First-principles data

Calculations on a surface Hf atom (bonded to 6 O, and to F of the adsorbate; 1.4 Å below the adsorbate-free surface's top heavy atom) beside intact adsorbed hexafluoroacetylacetone (enol) on a-HfO2 with OH coverage of 6.7 nm⁻² (adsorbate coverage of 0.84 per nm²) with r2SCAN+rVV10 (remark: one small patch, and a learned potential made the glass; at best metastable, as a reacted form is lower; a bond of the surface opens) yield a length of the shortest hafnium–oxygen bond of 1.99 Å, a longest Hf-O bond distance of 2.25 Å and an interatomic distance of the Hf-F bond (substrate to adsorbate) of 2.46 Å.